Simulation summary

amorphous SiO2 surface with an OH density of 4.1 nm⁻², reaction Mo(CO)6 → Mo(CO)5* + CO at a full inhibitor layer of trimethoxy(propyl)silane (bound by Si(nPr)(OMe)3 + H* → SiC5H13O2* + CH4O; 2.8 per nm²), less one molecule per cell,, 1.45 nm² slab cell, gas phase at 10 Pa / transition-state theory on r2SCAN+rVV10 (remark: not checked against measurements; one patch of a glass that a learned potential made; the slab has a lower form; with estimated vibrations) / Arrhenius activation energy of the reaction from the adsorbed state (250 °C) 1.16 eV / log10 of the prefactor of the reaction from the adsorbed state in s⁻¹ (250 °C) 11.7 / log10 of the rate constant of the reaction from the adsorbed state in s⁻¹ (250 °C) 0.5 / log10 of the reverse rate constant in s⁻¹ (250 °C) 8.2 / log10 of the reaction probability per collision (250 °C) -9.9
Si0.5Ge0.5(100)-(2×1), with one H on each dimer atom, surface Si atom (bonded to H, Si and Ge, and to O of the adsorbate; level with the adsorbate-free surface's top heavy atom) beside reacted SOCl2 (split into ClOS (on Si) and Cl (on Ge)), coverage 0.82 per nm² / r2SCAN on r2SCAN+rVV10 geometries (remark: one random arrangement of the alloy; other products may be lower) / Bader charge of Si (ground state) 1.51 e / Bader charge of Si (with the core hole, counting its charge) 0.64 e
amorphous Ta2O5 with 4.7 OH per nm², H2 adsorbed on a full inhibitor layer of butylphosphonic acid (bound by BuPO3H2 + OH* → PC4H10O3* + H2O; 4.7 per nm²), 1.27 nm² cell, gas at 10 Pa / transition-state theory on ωB97M-V//r2SCAN+rVV10 (remark: r2SCAN+rVV10 missed its lab check on layers' densities and losses; one patch of a glass that a learned potential made; the reference surface relaxed to a lower form; the slab has a lower form) / log10 of the equilibrium fractional coverage by the intact molecule, ignoring reactions (250 °C) -7.3
the reaction SiI2CH2CHCH2* → SiICH2CHCH2* + I* on Si-terminated MnP-type RhSi(011) (axes b < a < c) / r2SCAN+rVV10//rev-vdW-DF2 (remark: not checked against measurements) / reaction energy (each species adsorbed separately) -0.37 eV
freestanding single-vacancy graphene (one C removed) with one Ar atom on it / rev-vdW-DF2 on r2SCAN+rVV10 geometries (remark: r2SCAN+rVV10 missed its lab check on the few such cases measured; partly strain, at r2SCAN+rVV10's lattice constant) / energy relative to the free gas (at the transition state for passing through) 8.73 eV / barrier to pass through the sheet from its physisorption well 8.82 eV
solid Ir(C7H9O2)3 (C7H9O2 has SMILES CC(=O)C1=C([O-])CCC1), molecular solid in P21/c, primitive cell of 4 formula units, assumed to pack like the corresponding aluminum compound / rev-vdW-DF2 (remark: this method missed its lab check on differences between like compounds; this functional's sublimation energies depend on the pseudopotentials) / static sublimation energy (no vibrations) 188.4 kJ/mol / sublimation enthalpy at 298 K (estimated as the static energy minus 2RT) 183.4 kJ/mol / energy to separate the crystal into unrelaxed molecules 195.0 kJ/mol / energy change of a free molecule on relaxing from its shape in the crystal -6.6 kJ/mol
gas-phase reaction MoOBr3 + H2 → Mo(O)HBr2 + HBr / PBE0-D3(BJ) (remark: not checked against measurements) / activation enthalpy at 298 K (one step, from separated reactants) 99.9 kJ/mol / activation entropy at 298 K and 1 bar (one step, from separated reactants) -111 J/(mol K)
ruthenium monosilicide [No. 221], O atoms randomly occupying interstitial sites, 2.8 defects per 100 lattice sites / DFT-PBEsol / density 8.52 g/cm³ / volume change from the perfect crystal with as many sites (uncertain by 0.5 points or more) 2.4 %
Si-N bond-breaking step in wet etching of hydrogen-rich nitride or polysilazane by aqueous OH⁻ (cluster model SiH(NH2)2-NHSiH3), with 3 extra explicit water molecules and 1 M etchant, via an associative route / DLPNO-CCSD(T)/CBS//B3LYP-D4 plus ωB97M-V/SMD solvation (remark: this method missed its lab check) / Gibbs energy of the reactant complex relative to the separated reactants (25 °C) 32.6 kJ/mol / Gibbs energy of the first transition state relative to the separated reactants (Si-O forms, 25 °C) 57.8 kJ/mol / Gibbs energy of the first intermediate relative to the separated reactants (adduct, 25 °C) 19.4 kJ/mol / Gibbs energy of the second transition state relative to the separated reactants (H transfer, 25 °C) 58.9 kJ/mol / Gibbs energy of the second intermediate relative to the separated reactants (adduct, 25 °C) 43.8 kJ/mol / Gibbs energy of the third transition state relative to the separated reactants (Si-N breaks, 25 °C) 51.9 kJ/mol
freestanding ZrO2 membrane with (100) faces and 6 cation layers, derived from the monoclinic P21/c polymorph, 4 H2O adsorbed on each surface per 28 Å² cell / LDA on r2SCAN+rVV10 geometries (remark: not checked against measurements) / energy relative to the bulk monoclinic (P21/c) phase and free H2O at 0 K -475.0 meV per cation
(001)-oriented polar orthorhombic ZrO2 (space group Pca2_1) between short-circuited (110)-oriented tungsten electrodes, t = 6 cation planes, W (bcc) strained to film, abrupt, single-domain, P relative to Fm-3m fluorite / PBEsol on r2SCAN+rVV10 geometries (remark: the same calculation in r2SCAN+rVV10 missed its lab check; the film is so thin that its interfaces distort its middle; includes any change in the interface's bonding) / change in the electron barrier on polarization switching (pointing away from the electrode minus toward it) -0.14 eV
neutral Cs atom interacting with a neutral Pt atom in vacuum, most stable electronic state found within the spin-unrestricted approach / scalar-relativistic ωB97M-V (remark: unlike r2SCAN's) / net number of unpaired spins (0.4 Å apart) 1
amorphous In-Ga-Zn oxide (In:Ga:Zn = 10:1:1), O atom (bonded to 3 In and 1 Zn; 3.64 Å from the defect) at interstitial H (charge -1; as a hydroxyl; nearest metals In at 2.6 Å, Ga at 2.7 Å, In at 2.7 Å, In at 3.1 Å and Zn at 3.2 Å) / DFT-r2SCAN (remark: not checked against measurements; a learned potential made the glass; metals trap two of the electrons, and in HSE06 such forms are almost never as stable as charge +1; includes a lasting rearrangement of the glass; without the cell's charged background, about 0.2 eV higher per unit of positive charge; with the core hole its sign may differ) / initial-state O 1s binding-energy shift (relative to its element's mean in the defect-free film) 0.39 eV / initial-state O 1s binding-energy shift (relative to the same atom without the defect) 0.04 eV
Mo((CH3)3CNH)(NH3) adsorbed on Mo/N-terminated β-Mo2N(001) / rev-vdW-DF2 / net Bader charge on the adsorbate 0.02 e / work function change on adsorption (one adsorbate per 1.08 nm²) -1.28 eV / highest harmonic wavenumber of the adsorbate 3417 cm-1
gas-phase addition of H2 to MoO2F2 to form MoH(O)(OH)F2 / PBE0-D3(BJ)//ωB97X-D3(BJ) (remark: not checked against measurements) / reaction enthalpy at 298 K 45.5 kJ/mol
zirconium-substituted tetragonal HfO2 (P42/nmc) with a cation doping level of 75% and sequential dopant filling of adjacent cation layers parallel to (100) of the ferroelectric phase, Zr24Hf8O64 periodic cell, no epitaxial constraint, relaxed lattice / DFT-PBEsol / shortest edge of the pseudocubic cell 5.063 Å / middle edge of the pseudocubic cell 5.063 Å / longest edge of the pseudocubic cell 5.176 Å